DFT results

- orthorhombic YRhAl [Pnma, No. 62]: r²SCAN mean atoms-in-molecules (AIM) basin volume for Y 15.2 Å3, mean atoms-in-molecules (AIM) basin volume for Rh 30.7 Å3, mean atoms-in-molecules (AIM) basin volume for Al 11.3 Å3
- pyrochlore yttrium digermanate [Fd3̄m, No. 227]: r²SCAN mean atoms-in-molecules (AIM) basin volume for Y 11.9 Å3, mean atoms-in-molecules (AIM) basin volume for Ge 6.2 Å3, mean atoms-in-molecules (AIM) basin volume for O 12.2 Å3
- CoIrZn [I4mm]: r²SCAN mean atoms-in-molecules (AIM) basin volume for Co 10.7 Å3, mean atoms-in-molecules (AIM) basin volume for Ir 17.0 Å3, mean atoms-in-molecules (AIM) basin volume for Zn 10.7 Å3
- monoclinic Sr₃Cu₃Si [C2/m, No. 12]: r²SCAN mean atoms-in-molecules (AIM) basin volume for Sr 22.6 Å3, mean atoms-in-molecules (AIM) basin volume for Cu 28.2 Å3, mean atoms-in-molecules (AIM) basin volume for Si 26.4 Å3